Computed values

transition-state theory on optB88-vdW//r2SCAN+rVV10 gives the reaction O-H* + Ru(cymene)(chd) → O-Ru(cymene)(chd·H)* (Ru(cymene)(chd) = (1,3-cyclohexadiene)(p-cymene)ruthenium) at a full inhibitor layer of bis(dimethylamino)dimethylsilane (bound by SiMe2(NMe2)2 + H* → SiC4H12N* + C2H7N; 0.7 per nm²) on SiOCH, modeled as methylated amorphous SiO2 with 2.8 Si-CH3 and 1.4 OH per nm² (at a gas pressure of 10 Pa, in a 1.45 nm² simulation cell) (remark: not checked against measurements; from a constrained structure, not a true saddle; one patch of a glass that a learned potential made; the slab may have a lower form; with estimated vibrations) an Arrhenius activation energy at 250 °C, relative to the adsorbed state of 1.78 eV, a log10 k_fwd (k_fwd in s⁻¹, adsorbed reactant) at 250 °C of -5.3, a log10 kr (reverse reaction, kr in s⁻¹) at 250 °C of -1.1 and a log10 of the site-normalised forward rate (s⁻¹) at 250 °C, reverse step neglected of -10.3.
transition-state theory on r2SCAN+rVV10 predicts that the reaction N-H* + Ru(EtCp)(dmpd) → N-Ru(EtCp)* + Hdmpd (Ru(EtCp)(dmpd) = (2,4-dimethylpentadienyl)(ethylcyclopentadienyl)ruthenium) at a full inhibitor layer of acetylacetone (enol) (bound by Hacac + NH2* → C5H7O2* + NH3; 3.4 per nm²) on amorphous Si3N4 with 4.3 NH2 and 4.3 NH per nm² (1.16 nm² cell, gas at 10 Pa) (remark: not checked against measurements; from a constrained structure, not a true saddle; its edge-sharing tetrahedra may be unusually reactive; one patch of a glass that a learned potential made; other bonds change too; the slab has a lower form; with estimated vibrations) has an Arrhenius activation energy at 250 °C, relative to the adsorbed state of 6.08 eV, a log₁₀ of the Arrhenius prefactor for the surface reaction starting from the adsorbed state, in s⁻¹, at 250 °C of 14.3, a log10 k_fwd (k_fwd in s⁻¹, adsorbed reactant) at 250 °C of -44.3 and a log10 of the reaction probability at 250 °C of -57.1.
transition-state theory on r2SCAN+rVV10 gives the reaction HfCp(NMe2)3 → C11H22HfN3* + H* (by C-H scission; HfCp(NMe2)3 = (cyclopentadienyl)tris(dimethylamido)hafnium) at a full inhibitor layer of (dimethylamino)trimethylsilane (bound by SiMe3(NMe2) → SiC5H14N* + ½ H2; 2.0 per nm²), less one molecule per cell, on clean tungsten (110) surface (at a gas pressure of 10 Pa, in a 1.48 nm² simulation cell) (remark: not checked against measurements; an unconfirmed saddle; with estimated vibrations) an Arrhenius activation energy at 250 °C, relative to the adsorbed state of 0.73 eV, a log₁₀ of the Arrhenius prefactor for the surface reaction starting from the adsorbed state, in s⁻¹, at 250 °C of 13.1, a log10 k_fwd (k_fwd in s⁻¹, adsorbed reactant) at 250 °C of 6.0, a log10 kr (reverse reaction, kr in s⁻¹) at 250 °C of -1.2 and a log10 of the reaction probability at 250 °C of 0.0.
transition-state theory on ωB97M-V//r2SCAN+rVV10 gives the reaction [C2H5O]* + HfCl4 → Cl* + [C2H5O]HfCl3 at a full inhibitor layer of ethanol (bound by EtOH + OH* → C2H5O* + H2O; 5.9 per nm²) on OH-terminated amorphous HfO2 (6.7 OH nm⁻²) (at a gas pressure of 10 Pa, in a 1.19 nm² simulation cell) (remark: not checked against measurements; from a constrained structure, not a true saddle; one patch of a glass that a learned potential made; the top may be a constrained point on the way into the layer; with estimated vibrations) an Arrhenius activation energy at 250 °C, relative to the adsorbed state of 0.46 eV, a log10 k_fwd (k_fwd in s⁻¹, adsorbed reactant) at 250 °C of 7.6 and a log10 of the reaction probability at 250 °C of -3.8.
transition-state theory on ωB97M-V//r2SCAN+rVV10 gives the reaction O-[C3H9Si]* + MoCp2H2 → O-MoH(C5H5)2* + [C3H9Si]H (MoCp2H2 = bis(cyclopentadienyl)dihydridomolybdenum) at a full inhibitor layer of (dimethylamino)trimethylsilane (bound by SiMe3(NMe2) + H* → SiC3H9* + C2H7N; 2.7 per nm²) on OH-terminated amorphous Al2O3 (7.2 OH nm⁻²) (at a gas pressure of 10 Pa, in a 1.11 nm² simulation cell) (remark: not checked against measurements; from a constrained structure, not a true saddle; one patch of a glass that a learned potential made; the slab has a lower form; with estimated vibrations) an Arrhenius activation energy at 250 °C, relative to the adsorbed state of 3.39 eV, a log10 k_fwd (k_fwd in s⁻¹, adsorbed reactant) at 250 °C of -20.4, a log10 kr (reverse reaction, kr in s⁻¹) at 250 °C of -3.0 and a log10 of the reaction probability at 250 °C of -31.1.
transition-state theory on ωB97M-V//r2SCAN+rVV10 predicts that the reaction [C5H7O2]* + Ru(tmm)(CO)3 → [C5H7O2]Ru(tmm)(CO)2* + CO (Ru(tmm)(CO)3 = tricarbonyl(trimethylenemethane)ruthenium) at a full inhibitor layer of acetylacetone (enol) (bound by Hacac + OH* → C5H7O2* + H2O; 2.0 per nm²) on OH-terminated amorphous TiO2 (4.1 OH nm⁻²) (at a gas pressure of 10 Pa, in a 1.46 nm² simulation cell) (remark: not checked against measurements; one patch of a glass that a learned potential made; with estimated vibrations) has an Arrhenius activation energy at 250 °C, relative to the adsorbed state of 1.65 eV, a log10 k_fwd (k_fwd in s⁻¹, adsorbed reactant) at 250 °C of -3.1, a log10 kr (reverse reaction, kr in s⁻¹) at 250 °C of 9.0, an Arrhenius desorption energy E_des of the gaseous product, T = 250 °C of 0.20 eV, a 250 °C desorption rate constant of the gaseous product, as log10(k/s⁻¹) of 10.6 and a log10 of the reaction probability at 250 °C of -13.3.
transition-state theory on ωB97M-V//r2SCAN+rVV10 predicts that the reaction O-H* + Ru(tmm)(CO)3 → O-Ru(CO)3(tmm·H)* (Ru(tmm)(CO)3 = tricarbonyl(trimethylenemethane)ruthenium) at a full inhibitor layer of acetylacetone (enol) (bound by Hacac + OH* → C5H7O2* + H2O; 3.1 per nm²) on OH-terminated amorphous Ta2O5 (4.7 OH nm⁻²) (at a gas pressure of 10 Pa, in a 1.27 nm² simulation cell) (remark: not checked against measurements; one patch of a glass that a learned potential made; the slab has a lower form; with estimated vibrations) has an Arrhenius activation energy at 250 °C, relative to the adsorbed state of 1.85 eV, a log10 k_fwd (k_fwd in s⁻¹, adsorbed reactant) at 250 °C of -4.9, a log10 kr (reverse reaction, kr in s⁻¹) at 250 °C of 2.5 and a log10 of the site-normalised forward rate (s⁻¹) at 250 °C, reverse step neglected of -11.9.
transition-state theory on optB88-vdW//r2SCAN+rVV10 gives the reaction Hf(NEtMe)4 → C12H31HfN4* + H* (by C-H scission; Hf(NEtMe)4 = tetrakis(ethylmethylamido)hafnium) at a full inhibitor layer of (dimethylamino)trimethylsilane (bound by SiMe3(NMe2) → SiC5H14N* + ½ H2; 1.9 per nm²), less one molecule per cell, on clean ruthenium (0001) surface (at a gas pressure of 10 Pa, in a 1.57 nm² simulation cell) (remark: not checked against measurements; an unconfirmed saddle; the inhibitors move aside, over an unknown barrier; with estimated vibrations) an Arrhenius activation energy at 250 °C, relative to the adsorbed state of 0.50 eV, a log10 k_fwd (k_fwd in s⁻¹, adsorbed reactant) at 250 °C of 8.2, a log10 kr (reverse reaction, kr in s⁻¹) at 250 °C of 5.6 and a log10 of the reaction probability at 250 °C of 0.0.
transition-state theory on r2SCAN+rVV10 gives the reaction [C6H13S]* + MoO2Cl2 → Cl* + [C6H13S]MoO2Cl at a full inhibitor layer of hexanethiol (bound by HexSH → C6H13S* + ½ H2; 5.6 per nm²), less one molecule per cell, on clean TiN(100) surface (at a gas pressure of 10 Pa, in a 1.78 nm² simulation cell) (remark: not checked against measurements; a lower path may exist; from a constrained structure, not a true saddle; its electronic state is in doubt; the top may be a constrained point on the way into the layer; with estimated vibrations) an Arrhenius activation energy at 400 °C, relative to the adsorbed state of 3.19 eV, a log₁₀ of the Arrhenius prefactor for the surface reaction starting from the adsorbed state, in s⁻¹, at 400 °C of 14.8, a log10 k_fwd (k_fwd in s⁻¹, adsorbed reactant) at 400 °C of -9.0, a log10 kr (reverse reaction, kr in s⁻¹) at 400 °C of 7.5 and a log10 of the reaction probability at 400 °C of -3.4.
transition-state theory on optB88-vdW//r2SCAN+rVV10 predicts that the reaction HfI4 → HfI3* + I* on clean TiSi2(001) with the C54 structure (at a gas pressure of 10 Pa, in a 1.57 nm² simulation cell) (remark: r2SCAN+rVV10 missed its lab check on sticking probabilities; other bonds change too; the saddle may be that of another motion; the slab has a lower form) has an Arrhenius activation energy at 250 °C, relative to the adsorbed state of 0.43 eV, a log10 k_fwd (k_fwd in s⁻¹, adsorbed reactant) at 250 °C of 8.7, a log10 kr (reverse reaction, kr in s⁻¹) at 250 °C of 10.0 and a log10 of the site-normalised forward rate (s⁻¹) at 250 °C, reverse step neglected of 3.9.
transition-state theory on optB88-vdW//r2SCAN+rVV10 gives the reaction OH* + aniline → NHPh* + H2O on hydroxylated m-ZrO2(-111) with 4.5 bridging OH/nm² (at a gas pressure of 10 Pa, in a 1.33 nm² simulation cell) (remark: r2SCAN+rVV10 missed its lab check on sticking probabilities; includes a rearrangement of the surface) an Arrhenius activation energy at 250 °C, relative to the adsorbed state of 0.40 eV and a log10 k_fwd (k_fwd in s⁻¹, adsorbed reactant) at 250 °C of 8.6.
transition-state theory on optB88-vdW//r2SCAN+rVV10 predicts that the reaction Ta(NMe2)5 → C10H29N5Ta* + H* (by C-H scission; Ta(NMe2)5 = pentakis(dimethylamido)tantalum) on clean copper (111) surface (at a gas pressure of 10 Pa, in a 0.88 nm² simulation cell) (remark: r2SCAN+rVV10 missed its lab check on sticking probabilities; crowded by its periodic images) has an Arrhenius activation energy at 250 °C, relative to the adsorbed state of 0.67 eV, a log10 k_fwd (k_fwd in s⁻¹, adsorbed reactant) at 250 °C of 6.3, a log10 kr (reverse reaction, kr in s⁻¹) at 250 °C of 11.8 and a log10 of the reaction probability at 250 °C of -0.1.
transition-state theory on r2SCAN+rVV10 predicts that the reaction [C4H9O3P]H* + MoCl5 → [C4H9O3P]MoCl4* + HCl at a full inhibitor layer of butylphosphonic acid (bound by BuPO3H2 → PC4H10O3* + ½ H2; 5.9 per nm²) on clean molybdenum (110) surface (at a gas pressure of 10 Pa, in a 1.54 nm² simulation cell) (remark: not checked against measurements; each molecule is taken to wait as the bound ion; from a constrained structure, not a true saddle; the adsorbed precursor is ionized, so this holds only at about one per cell; with estimated vibrations) has an Arrhenius activation energy at 400 °C, relative to the adsorbed state of 4.91 eV, a log₁₀ of the Arrhenius prefactor for the surface reaction starting from the adsorbed state, in s⁻¹, at 400 °C of 12.0 and a log10 k_fwd (k_fwd in s⁻¹, adsorbed reactant) at 400 °C of -24.8.
transition-state theory on r2SCAN+rVV10 predicts that the reaction [C2H5O]* + MoO2Cl2 → Cl* + [C2H5O]MoO2Cl* at a full inhibitor layer of ethanol (bound by EtOH → C2H5O* + ½ H2; 5.4 per nm²), less one molecule per cell, on bare Co(0001) (1.47 nm² cell, gas at 10 Pa) (remark: not checked against measurements; a lower path may exist; from a constrained structure, not a true saddle; the reference layer relaxed to a lower form; the top may be a constrained point on the way into the layer; with estimated vibrations) has an Arrhenius activation energy at 400 °C, relative to the adsorbed state of 1.91 eV, a log₁₀ of the Arrhenius prefactor for the surface reaction starting from the adsorbed state, in s⁻¹, at 400 °C of 13.6, a log10 k_fwd (k_fwd in s⁻¹, adsorbed reactant) at 400 °C of -0.7, a log10 kr (reverse reaction, kr in s⁻¹) at 400 °C of -3.3 and a log10 of the reaction probability at 400 °C of -0.4.